{"compound": "Ra2Cu2O3", "space_group": "C2/m, monoclinic", "method": "r2SCAN", "Cu 3d orbital occupancy per atom": 9.5, "occupied Cu 3d band centre relative to the VBM [eV]": -1.81, "O 2p orbital occupancy per atom": 5.3, "occupied O 2p band centre relative to the VBM [eV]": -2.88}
{"compound": "tetragonal SmVO4", "space_group": "I41/amd, tetragonal", "method": "r2SCAN", "Sm 5d orbital occupancy per atom": 1.1, "occupied Sm 5d band centre relative to the VBM [eV]": -2.48, "V 3d orbital occupancy per atom": 2.9, "occupied V 3d band centre relative to the VBM [eV]": -2.91, "O 2p orbital occupancy per atom": 4.8, "occupied O 2p band centre relative to the VBM [eV]": -1.83}
{"compound": "BiHg2I2", "space_group": "P-1", "method": "r²SCAN+rVV10", "I 5p orbital occupancy per atom": 5.5, "occupied I 5p band centre relative to the VBM [eV]": -1.85}
{"compound": "C8H2Mn2O6", "space_group": "R-3", "method": "r²SCAN+rVV10", "O 2p orbital occupancy per atom": 4.8, "occupied O 2p band centre relative to the VBM [eV]": -5.14}